r2SCAN, from the optical spectrum run on Ge1 Sb3 Se6 (R3, no. 146) finished: plasma energy of the free electrons = 1.60 eV
r²SCAN run on In1 Ni3 Sn2 (P6/mmm, no. 191) finished: magnetic moment = 0.00 μB/atom
r²SCAN run on As4 Be2 Ge1 Si1 (I-4, no. 82) finished: magnetic moment = 0.00 μB/atom
r²SCAN run on N6 W1 Zr3 (I213, no. 199) finished: density = 7.19 g/cm³, cohesive energy = 6.77 eV/atom
Boltzmann equation in r2SCAN run on thiospinel MnSc2S4 finished: mean width of the phonons, as a share of their frequency, in r2SCAN at 300 K = 1.3 %
HSE06 run on Ag2HgSiSe4 (I-4) finished: computed band gap = 1.33 eV
r²SCAN run on Ac5 O12 Pt2 (C2/m, no. 12) finished: shear modulus = 49 GPa, Young's modulus = 130 GPa
r2SCAN, with independent particles run on C1 Ga1 Ti3 (Cmcm, no. 63) finished: film's extinction coefficient k at 193 nm = 2.45, film's refractive index n at 193 nm = 1.85
phonons at Γ and the response to a field (r2SCAN+rVV10) run on Cu1 Ga1 S1 Te1 (Cc, no. 9), temperature: 600, bands: hse06, carriers: electrons, doping: 19 finished: static permittivity, as AMSET was given it = 12.1, polar phonon's effective energy = 32 meV
r2SCAN with independent particles and HSE06's gap, at long wavelengths run on Ba3 Ga4 O9 (P-1, no. 2), gap: HSE06, wavelength: 589, thickness: 500 finished: long-wave refractive index by independent particles = 1.762, long-wave birefringence by independent particles = 0.023
r2SCAN's bands fitted to HSE06's (with spin-orbit coupling) run on ordered Mg0.2Zn0.8Te (P3m1, no. 156) finished: band gap of the bands used, in HSE06 with spin-orbit coupling = 1.93 eV
r²SCAN run on (110) S1 Sb1 Sc2 surface (Pnma, no. 62) finished: work function = 3.00 eV